Relaxed structures from a DFT study of Sn on Si's site at the C core of the 90° Shockley partial in SiC (F-43m)

They can include metastable forms and reference structures, such as a clean host or a free molecule. Learned potentials proposed many of the starting structures, and made any amorphous part.

The defect in the dipole's cell (C288Si287Sn, charge -2), relaxed in r2SCAN:
576
Lattice="15.0888 -15.1411 0.0158 16.9147 15.1411 -0.0209 0 0 12.3218" pbc="T T T"
C 12.058 -10.413 0.01
Si 15.608 -7.249 0.005
C 15.643 -5.364 0.005
C 20.925 -5.38 0.006
Si 22.697 -4.785 0.022
Si 6.603 -4.689 0.009
Si 17.427 -4.73 0.003
C 22.75 -2.9 0.026
C 27.848 -2.919 0.006
C 6.527 -2.798 0.005
C 17.532 -2.845 0.001
Si 2.879 -2.196 0.01
Si 14.033 -2.198 0.002
C 2.621 -0.308 0.031
C 14.295 -0.314 0.003
Si 0.818 0.321 0.002
Si 6.056 0.363 0.015
C 16.277 2.212 -0.002
Si 18.074 2.842 -0.007
Si 23.479 2.751 0.045
Si 12.83 2.894 0
C 18.156 4.736 0
C 23.547 4.685 0.027
C 12.87 4.762 0.006
Si 14.635 5.373 0.003
Si 19.95 5.355 0.004
Si 25.343 5.379 -0.01
C 9.342 7.241 -0.002
C 14.64 7.253 0.006
C 19.97 7.256 0.002
Si 11.107 7.849 0.02
Si 16.405 7.884 0
Si 21.758 7.891 0.006
C 11.083 9.713 0.049
C 16.368 9.773 -0.005
C 21.734 9.794 -0.005
Si 12.829 10.352 0.006
Si 18.132 10.407 -0.008
C 18.035 12.298 -0.016
Si 10.919 0.494 0.138
Si 24.521 -2.323 0.173
C 25.058 -0.492 0.613
Si 8.822 0.502 1.165
C 26.608 -0.48 1.313
C 9.41 -2.73 1.449
C 13.06 -12.94 1.544
Si 14.822 -12.295 1.549
C 14.742 -10.407 1.547
C 20.034 -10.365 1.53
Si 16.508 -9.768 1.547
C 11.144 -7.857 1.545
C 16.491 -7.885 1.545
C 21.777 -7.88 1.538
Si 12.937 -7.236 1.548
Si 18.259 -7.247 1.543
C 18.287 -5.37 1.543
C 7.55 -5.287 1.547
C 12.97 -5.344 1.547
Si 20.058 -4.752 1.546
Si 9.37 -4.655 1.509
Si 14.773 -4.723 1.545
C 20.138 -2.873 1.54
C 14.878 -2.836 1.548
Si 16.69 -2.202 1.541
Si 11.341 -2.15 1.525
C 22.139 -0.4 1.492
C 16.932 -0.318 1.526
Si 18.749 0.312 1.498
Si 30.181 0.307 1.509
C 3.267 2.23 1.532
C 13.651 2.22 1.542
C 18.95 2.201 1.529
C 8.453 2.318 1.465
Sn 26.216 2.706 1.529
Si 15.429 2.847 1.541
Si 20.773 2.805 1.535
Si 4.988 2.906 1.516
Si 10.207 2.944 1.525
C 15.499 4.737 1.543
C 20.845 4.712 1.543
C 10.223 4.794 1.538
C 26.245 4.856 1.538
Si 6.7 5.404 1.507
Si 11.995 5.377 1.545
Si 17.279 5.366 1.541
C 17.295 7.26 1.541
C 22.668 7.257 1.548
Si 13.752 7.869 1.547
Si 19.075 7.89 1.54
C 13.717 9.747 1.549
C 19.045 9.789 1.535
Si 15.468 10.389 1.536
Si 20.825 10.431 1.534
C 15.377 12.274 1.523
Si 17.115 12.928 1.523
C 16.894 14.819 1.517
Si 11.145 -9.76 1.55
Si 23.547 -7.293 1.551
Si 7.542 -7.217 1.557
C 23.542 -5.444 1.56
Si 25.292 -4.837 1.626
C 3.828 -2.811 1.555
Si 21.906 -2.28 1.554
Si 26.968 -2.326 1.555
Si 5.615 -2.142 1.568
C 5.34 -0.254 1.612
C 11.762 -0.297 1.59
Si 3.487 0.345 1.562
Si 13.507 0.327 1.561
Si 22.651 5.332 1.567
C 11.992 7.241 1.557
C 25.265 -2.992 1.718
C 24.165 2.051 1.656
Si 23.867 0.2 1.867
C 9.098 -0.276 2.893
Si 8.605 -2.104 3.022
C 29.3 -0.35 3.016
Si 27.439 0.24 2.998
Si 21.316 0.266 3.026
Si 7.584 2.948 3.013
C 7.583 4.802 3.042
C 15.723 -12.927 3.088
Si 17.471 -12.284 3.091
C 12.054 -10.419 3.086
C 17.399 -10.402 3.086
Si 13.838 -9.777 3.086
Si 19.152 -9.757 3.081
C 8.435 -7.851 3.108
C 13.825 -7.885 3.085
C 19.131 -7.887 3.082
Si 15.607 -7.252 3.085
Si 20.894 -7.271 3.08
Si 10.239 -7.215 3.085
C 15.643 -5.366 3.084
C 20.9 -5.416 3.085
C 10.259 -5.295 3.072
Si 22.665 -4.846 3.093
Si 12.083 -4.699 3.086
Si 17.426 -4.731 3.083
Si 6.655 -4.631 3.094
C 22.67 -3.022 3.09
C 27.852 -2.906 3.103
C 12.165 -2.804 3.096
C 17.529 -2.849 3.081
C 6.646 -2.665 3.092
Si 2.872 -2.198 3.088
Si 14.026 -2.19 3.091
Si 19.313 -2.223 3.079
C 2.629 -0.306 3.086
C 14.3 -0.311 3.112
C 19.532 -0.336 3.059
Si 0.829 0.323 3.07
Si 10.875 0.348 3.091
Si 16.103 0.32 3.087
C 11.019 2.239 3.06
C 16.284 2.211 3.079
C 21.613 2.157 3.113
C 5.827 2.353 3.067
Si 18.08 2.84 3.076
Si 29.067 2.819 3.081
Si 12.796 2.851 3.077
C 12.851 4.735 3.084
C 18.161 4.736 3.079
C 23.545 4.685 3.128
Si 9.347 5.398 3.073
Si 14.625 5.36 3.083
Si 19.957 5.358 3.083
Si 25.343 5.374 3.098
C 14.633 7.243 3.085
C 9.34 7.252 3.083
C 19.979 7.267 3.08
Si 11.11 7.845 3.103
Si 16.401 7.879 3.081
Si 21.772 7.906 3.085
C 11.092 9.698 3.13
C 16.364 9.768 3.077
C 21.765 9.832 3.075
Si 12.829 10.354 3.094
Si 18.129 10.405 3.073
C 18.03 12.295 3.064
Si 14.474 12.907 3.057
Si 6.021 0.502 3.214
C 27.342 2.107 3.206
Si 23.465 2.755 3.206
Si 24.351 -2.353 3.272
C 23.837 -0.523 3.731
Si 8.114 0.51 4.249
C 22.295 -0.504 4.407
C 8.442 2.322 4.548
C 13.07 -12.939 4.635
Si 14.827 -12.298 4.634
C 14.74 -10.409 4.628
C 20.033 -10.362 4.63
Si 11.15 -9.778 4.628
Si 16.507 -9.769 4.626
C 11.139 -7.872 4.622
C 16.489 -7.886 4.626
C 21.778 -7.88 4.621
Si 18.257 -7.25 4.623
Si 23.547 -7.285 4.638
Si 7.54 -7.214 4.644
Si 12.934 -7.246 4.623
C 12.969 -5.353 4.622
C 18.284 -5.375 4.624
C 23.542 -5.431 4.646
C 7.548 -5.289 4.637
Si 20.055 -4.763 4.623
Si 9.366 -4.659 4.623
Si 14.773 -4.728 4.625
C 20.129 -2.892 4.622
C 3.811 -2.829 4.623
C 14.883 -2.844 4.625
C 9.404 -2.732 4.62
Si 21.897 -2.329 4.613
Si 26.958 -2.287 4.637
Si 16.692 -2.203 4.621
Si 5.58 -2.143 4.628
C 26.733 -0.405 4.558
C 16.935 -0.319 4.624
Si 3.425 0.336 4.645
Si 13.442 0.338 4.646
Si 18.731 0.316 4.608
Si 30.168 0.308 4.575
C 3.26 2.23 4.621
C 13.639 2.221 4.621
C 18.935 2.207 4.624
Si 15.426 2.844 4.619
Si 20.749 2.822 4.632
Si 4.985 2.912 4.619
Si 10.201 2.899 4.598
C 15.497 4.735 4.622
C 20.838 4.724 4.629
C 26.28 4.711 4.619
C 10.219 4.766 4.609
Si 22.644 5.344 4.649
Si 6.702 5.402 4.593
Si 11.989 5.367 4.626
Si 17.278 5.363 4.62
C 11.99 7.234 4.638
C 17.293 7.256 4.62
C 22.664 7.264 4.631
Si 13.752 7.863 4.627
Si 19.073 7.886 4.62
C 13.719 9.739 4.627
C 19.041 9.782 4.613
Si 15.467 10.391 4.616
Si 20.819 10.422 4.613
C 15.375 12.281 4.604
Si 17.116 12.929 4.602
C 16.899 14.822 4.586
Si 25.299 -4.832 4.686
C 25.275 -2.983 4.743
Si 11.299 -2.152 4.653
C 5.167 -0.28 4.681
C 11.578 -0.268 4.694
C 24.556 2.138 4.736
Si 26.35 2.801 4.668
Si 24.984 0.252 4.95
C 7.828 -0.281 5.96
Si 8.326 -2.135 6.094
C 19.631 -0.337 6.104
C 29.364 -0.342 6.125
Si 21.503 0.261 6.052
Si 27.566 0.258 6.084
C 21.684 2.16 6.139
C 5.879 2.258 6.143
Si 7.594 2.934 6.101
C 7.582 4.79 6.128
Si 9.349 5.386 6.148
C 18.035 12.298 6.146
Si 14.473 12.903 6.143
C 15.724 -12.927 6.173
Si 17.469 -12.282 6.173
C 12.056 -10.417 6.17
C 17.399 -10.396 6.168
Si 13.838 -9.777 6.169
Si 19.151 -9.739 6.162
C 8.441 -7.878 6.177
C 13.822 -7.884 6.167
C 19.137 -7.868 6.163
Si 15.606 -7.251 6.166
Si 20.905 -7.251 6.162
Si 10.239 -7.239 6.163
C 15.642 -5.365 6.166
C 20.925 -5.38 6.167
C 10.271 -5.328 6.151
Si 22.696 -4.786 6.184
Si 6.603 -4.689 6.173
Si 12.091 -4.713 6.162
Si 17.427 -4.73 6.165
C 22.75 -2.901 6.186
C 27.849 -2.925 6.17
C 6.527 -2.797 6.168
C 12.195 -2.825 6.161
C 17.534 -2.845 6.162
Si 2.88 -2.195 6.172
Si 14.032 -2.199 6.164
Si 19.328 -2.217 6.154
C 2.622 -0.308 6.193
C 14.294 -0.315 6.165
Si 0.82 0.322 6.166
Si 16.092 0.323 6.154
Si 6.057 0.363 6.176
C 16.276 2.212 6.162
C 27.27 2.153 6.185
C 11.074 2.342 6.154
Si 18.072 2.842 6.16
Si 23.537 2.756 6.225
Si 29.05 2.828 6.156
Si 12.829 2.894 6.161
C 18.155 4.737 6.163
C 23.549 4.684 6.188
C 12.87 4.762 6.167
Si 25.35 5.335 6.165
Si 14.634 5.373 6.164
Si 19.949 5.357 6.167
C 9.342 7.241 6.159
C 14.64 7.253 6.167
C 19.968 7.257 6.164
Si 11.107 7.848 6.181
Si 16.405 7.884 6.161
Si 21.757 7.891 6.168
C 11.083 9.71 6.21
C 16.367 9.773 6.157
C 21.733 9.794 6.157
Si 12.83 10.348 6.168
Si 18.132 10.408 6.153
Si 24.518 -2.327 6.334
Si 10.919 0.494 6.299
C 25.055 -0.503 6.768
Si 8.822 0.502 7.326
C 26.591 -0.502 7.476
C 9.41 -2.733 7.61
C 8.453 2.318 7.626
C 13.062 -12.938 7.705
Si 14.823 -12.294 7.709
C 14.741 -10.407 7.708
C 20.035 -10.365 7.691
Si 11.131 -9.803 7.711
Si 16.508 -9.768 7.708
C 11.129 -7.888 7.707
C 16.491 -7.885 7.706
C 21.777 -7.881 7.699
Si 12.928 -7.252 7.709
Si 23.547 -7.294 7.712
Si 7.544 -7.228 7.718
Si 18.259 -7.246 7.704
C 12.964 -5.354 7.708
C 18.289 -5.368 7.704
C 23.541 -5.446 7.721
C 7.55 -5.295 7.708
Si 9.369 -4.66 7.67
Si 14.769 -4.728 7.706
Si 20.061 -4.749 7.707
C 20.145 -2.868 7.701
C 3.828 -2.811 7.715
C 14.877 -2.839 7.709
Si 21.917 -2.27 7.715
Si 26.964 -2.337 7.715
Si 11.34 -2.152 7.686
Si 16.691 -2.202 7.702
Si 5.614 -2.141 7.729
C 22.169 -0.381 7.652
C 16.935 -0.318 7.688
Si 3.489 0.345 7.723
Si 13.506 0.326 7.722
Si 18.755 0.313 7.659
Si 30.178 0.31 7.671
C 3.272 2.23 7.693
C 13.649 2.219 7.703
C 18.959 2.203 7.69
Si 26.268 2.728 7.709
Si 15.426 2.848 7.702
Si 20.789 2.806 7.694
Si 4.991 2.907 7.676
Si 10.206 2.944 7.686
C 15.498 4.737 7.704
C 20.848 4.713 7.704
C 26.244 4.667 7.698
C 10.223 4.794 7.699
Si 22.653 5.331 7.728
Si 6.701 5.404 7.668
Si 11.995 5.377 7.706
Si 17.277 5.367 7.702
C 11.992 7.241 7.718
C 17.294 7.26 7.702
C 22.667 7.255 7.709
Si 13.753 7.867 7.709
Si 19.074 7.891 7.701
C 13.718 9.744 7.71
C 19.044 9.789 7.696
Si 15.467 10.391 7.697
Si 20.824 10.432 7.695
C 15.374 12.278 7.684
Si 17.113 12.929 7.684
C 16.893 14.82 7.678
Si 25.291 -4.841 7.787
C 5.341 -0.254 7.773
C 11.761 -0.298 7.751
C 24.381 2.108 7.817
C 25.262 -2.998 7.878
Si 23.915 0.232 8.03
C 9.097 -0.276 9.053
Si 27.4 0.258 9.117
C 15.731 -12.927 9.243
Si 17.476 -12.283 9.25
C 12.052 -10.425 9.248
C 17.4 -10.401 9.247
Si 13.836 -9.78 9.248
Si 19.153 -9.756 9.241
C 13.823 -7.889 9.246
C 19.132 -7.886 9.243
Si 15.606 -7.253 9.245
Si 20.894 -7.27 9.241
Si 10.237 -7.227 9.244
C 15.643 -5.367 9.245
C 20.901 -5.415 9.246
C 10.257 -5.303 9.231
Si 12.081 -4.704 9.247
Si 17.427 -4.73 9.244
C 17.532 -2.848 9.241
Si 2.872 -2.198 9.248
Si 19.318 -2.22 9.239
Si 8.605 -2.104 9.181
C 2.631 -0.306 9.246
C 19.543 -0.333 9.218
C 29.283 -0.34 9.17
Si 0.832 0.323 9.228
Si 16.103 0.32 9.246
Si 21.332 0.271 9.18
C 11.018 2.239 9.221
C 16.283 2.211 9.238
C 27.247 2.157 9.2
C 5.828 2.353 9.229
Si 18.08 2.841 9.232
Si 29.04 2.817 9.215
Si 7.585 2.948 9.175
Si 12.795 2.851 9.238
C 12.851 4.735 9.245
C 18.161 4.737 9.239
C 7.583 4.803 9.203
Si 25.35 5.332 9.245
Si 9.347 5.398 9.235
Si 14.624 5.36 9.244
Si 19.956 5.36 9.242
C 14.633 7.243 9.247
C 9.34 7.252 9.244
C 19.978 7.267 9.24
Si 16.401 7.879 9.241
Si 21.771 7.906 9.244
C 16.364 9.769 9.237
C 21.764 9.832 9.235
Si 18.128 10.405 9.234
C 18.03 12.295 9.224
Si 14.467 12.912 9.216
C 8.441 -7.88 9.255
Si 22.665 -4.844 9.254
Si 6.654 -4.631 9.252
C 22.673 -3.019 9.251
C 27.852 -2.911 9.261
C 12.164 -2.807 9.257
C 6.646 -2.665 9.251
Si 14.025 -2.192 9.251
C 14.3 -0.312 9.272
Si 10.874 0.348 9.251
C 21.654 2.16 9.257
Si 23.526 2.761 9.346
C 23.547 4.684 9.288
Si 11.11 7.844 9.264
C 11.092 9.697 9.291
Si 12.83 10.351 9.254
Si 24.352 -2.349 9.431
Si 6.021 0.502 9.375
C 23.843 -0.516 9.895
Si 8.114 0.51 10.41
C 22.299 -0.501 10.566
C 26.73 -0.404 10.694
Si 30.168 0.307 10.725
C 8.442 2.321 10.71
C 16.9 14.821 10.741
C 13.074 -12.94 10.764
Si 14.829 -12.298 10.779
C 14.741 -10.409 10.788
C 20.033 -10.362 10.791
Si 11.15 -9.778 10.79
Si 16.508 -9.769 10.787
C 11.139 -7.872 10.784
C 16.489 -7.886 10.786
C 21.778 -7.88 10.782
Si 23.547 -7.284 10.799
Si 7.54 -7.214 10.79
Si 12.934 -7.245 10.785
Si 18.257 -7.249 10.784
C 12.97 -5.353 10.782
C 18.284 -5.374 10.785
C 23.543 -5.43 10.806
C 7.548 -5.289 10.788
Si 20.055 -4.762 10.784
Si 25.299 -4.831 10.846
Si 9.366 -4.659 10.78
Si 14.773 -4.727 10.786
C 20.131 -2.891 10.783
C 3.811 -2.829 10.783
C 14.883 -2.844 10.785
C 9.403 -2.732 10.779
Si 21.899 -2.327 10.773
Si 26.957 -2.285 10.787
Si 11.299 -2.152 10.813
Si 16.693 -2.203 10.78
Si 5.58 -2.143 10.788
C 5.168 -0.28 10.841
C 16.936 -0.319 10.782
Si 3.425 0.336 10.806
Si 13.442 0.338 10.806
Si 18.732 0.316 10.763
C 3.26 2.23 10.782
C 13.639 2.221 10.781
C 18.938 2.207 10.774
Si 15.426 2.844 10.778
Si 20.753 2.821 10.773
Si 26.351 2.801 10.755
Si 4.985 2.912 10.78
Si 10.2 2.899 10.759
C 15.497 4.735 10.782
C 20.838 4.724 10.786
C 26.28 4.712 10.782
C 10.219 4.766 10.77
Si 22.644 5.344 10.807
Si 6.702 5.402 10.754
Si 11.989 5.367 10.788
Si 17.278 5.363 10.78
C 11.99 7.234 10.8
C 17.293 7.256 10.781
C 22.664 7.264 10.788
Si 13.752 7.863 10.788
Si 19.073 7.886 10.78
C 13.719 9.739 10.789
C 19.041 9.782 10.774
Si 15.467 10.391 10.775
Si 20.819 10.422 10.774
C 15.375 12.28 10.76
Si 17.116 12.929 10.761
C 25.275 -2.981 10.903
C 11.578 -0.268 10.854
C 24.559 2.141 10.909
Si 24.987 0.256 11.116
C 7.828 -0.28 12.121
Si 27.593 0.233 12.207
Si 21.489 0.256 12.209
C 27.374 2.103 12.169
C 15.718 -12.927 12.329
Si 17.465 -12.283 12.332
C 17.398 -10.396 12.328
Si 13.84 -9.773 12.33
Si 19.15 -9.739 12.323
C 13.825 -7.881 12.328
C 19.137 -7.868 12.324
C 8.435 -7.849 12.324
Si 20.905 -7.251 12.323
Si 10.241 -7.227 12.322
C 10.272 -5.32 12.31
Si 12.093 -4.708 12.323
C 12.196 -2.822 12.321
Si 19.325 -2.219 12.314
Si 8.327 -2.135 12.254
C 29.38 -0.355 12.28
C 19.623 -0.339 12.263
Si 16.092 0.323 12.313
C 21.65 2.158 12.285
C 5.878 2.258 12.305
C 11.075 2.343 12.315
Si 29.084 2.829 12.287
Si 7.594 2.934 12.263
C 7.582 4.791 12.289
Si 9.349 5.386 12.309
Si 14.479 12.898 12.301
